DFT results

NaAsF6 (#225) was studied in r²SCAN, where its net magnetization equals 0.00 Bohr magnetons per atom.